Simulation summary

Zr2VTe6 (space group C2/m), 2D slab, layer number N = 1 | rVV10 | work function: 5.15 eV
Mo4AlS8(001) slab (space group I-4m2), 9.7 Å slab | LDA (remark: doubtful) | work function: 5.18 eV
BaMg2Au, (001) surface slab, film thickness ~13 Å, plane indexed on the ordered lattice, Li replacing the outermost Mg atoms | SG4 | work function: 2.70 eV
LaRhSn3(100) slab (space group I4mm), 9.5 Å slab | HISS+SOC | work function: 4.27 eV
RhZn(110) slab (space group Pm-3m), 18.9 Å slab | r2SCAN+SOC | work function: 4.84 eV
Pt2Cu5Ge (space group Pbam), (100) surface, 13.1 Å film | r2SCAN | work function: 4.64 eV
ScAl2Si (space group I-4m2), (100) surface, 5.8 Å film | HSE06 | work function: 3.74 eV
Ti4WCo3(110) slab (space group P4/mmm), 4.3 Å slab | r2SCAN+rVV10 | work function: 4.19 eV
Ca4Au2Ge (space group R-3m), (10-11) surface, 12.9 Å film | v2-sregTM | work function: 2.80 eV
Zr2AlSi2, (100) surface slab, thickness t ≈ 8 Å (ordered-cell indices) | r2SCAN | work function: 4.20 eV
CoCuInBi(110) slab (space group Pmc2_1), 12.9 Å slab | PBEsol | work function: 4.22 eV
Ge2Te3(11-20) slab (space group R-3m), 10.1 Å slab | PBEsol | work function: 4.89 eV
SrCa2Zn2(100) slab (space group I4/mmm), 4.9 Å slab | PBEsol | work function: 2.35 eV
BaPtAuBi2, (100) surface slab, thickness t ≈ 10 Å (ordered-cell indices) | r2SCAN | work function: 3.63 eV
HfWS4(100) slab (space group P2_1), 5.6 Å slab | r2SCAN (remark: doubtful) | work function: 5.47 eV
La3RuSn(010) slab (space group P2_1/m), 10.9 Å slab | r2SCAN | work function: 2.03 eV
Sc4HfN5(010) slab (space group Immm), 8.9 Å slab | PBEsol (remark: doubtful) | work function: 2.58 eV
YFeSi(100) slab (space group P4/nmm), 12.0 Å slab | PBEsol | work function: 3.59 eV
Ru2Co5, (0001) surface slab, around 14 Å thick, {111} surface in the parent cubic setting | HSE06 (remark: doubtful) | work function: 5.42 eV
Zr3NbBi(100) slab (space group C2/m), 10.9 Å slab | HSEsol | work function: 3.60 eV
Ti3MoGa2 (space group P4/mmm), (110) surface, 9.0 Å film | HSEsol | work function: 4.67 eV
Hf2Nb3C2N3 (space group C2/m), (100) surface, 9.2 Å film | optB88-vdW | work function: 4.72 eV
Ca2Zn2SiGe(11-20) slab (space group P-6m2), 6.3 Å slab | HSEsol | work function: 4.19 eV
Y2ZnSn(010) slab (space group P2_1/m), 8.4 Å slab | r2SCAN+rVV10 | work function: 3.31 eV